DFT results

Compound  System  Theory  Remark  Ni-O distance in the transition state (breaking bond) [Å]  Magnitude of the transition state's imaginary frequency (rigid slab) [cm-1]  Net Bader charge on the adsorbate in the transition state [e]
the reaction Ni(CH3C(O)CHC(CH2)O)(acac)* → Ni(acac)* + CH3C(O)CHC(CH2)O* on Si-terminated NiSi2(111)  acac: acetylacetonate  rev-vdW-DF2  the barrier may be far too high, as the path may not begin at the reactant's lowest pose  3.16  42  -2.17